DFT results

formula  symmetry  system  functional  result
WMo<sub>2</sub>SnTe<sub>8</sub>  No. 6  Sb<sub>Te</sub> defect (site 8 of 8), 1 in 16  vdW-DF-C09  density of states within about 0.4 eV of the Fermi level 0.488 states/eV per atom
AlB2-type yttrium diboride  -  under -1% of biaxial strain in the (0001) plane  LDA  density of states within about 0.4 eV of the Fermi level 0.352 states/eV per atom
aluminium  No. 225  -  revTPSS  density of states within about 0.4 eV of the Fermi level 0.400 states/eV per atom
SrPd<sub>2</sub>Ge<sub>2</sub>  No. 139  Ga<sub>Ge</sub> defect, 1 in 10  r²SCAN  density of states within about 0.4 eV of the Fermi level 0.512 states/eV per atom
InAlNSb  No. 160  S<sub>Sb</sub> defect, 1 in 7  TPSS  density of states within about 0.4 eV of the Fermi level 0.196 states/eV per atom
AgGaOS  No. 25  Cl<sub>S</sub> defect, 12.5% Cl  vdW-DF-cx  density of states within about 0.4 eV of the Fermi level 0.094 states/eV per atom
Co<sub>3</sub>NiSiGe  No. 6  -  PBE  density of states within about 0.4 eV of the Fermi level 0.851 states/eV per atom; spin polarisation near the Fermi level -26.85 %; largest spin moment on one atom 0.774 μB
Ta3Te5S  -  sheet  LDA  density of states within about 0.4 eV of the Fermi level 0.570 states/eV per atom